DFT results

r2SCAN predicts that ScAl3 on SiGe(110) has an interfacial energy per unit area (γ_int) of 0.62 J/m².
r²SCAN+rVV10 gives the monoclinic CuAl(001)/trigonal CaMg2As2(0001) interface (remark: this method failed a lab check: work of separation) a work of separation per unit area of 1.61 J/m².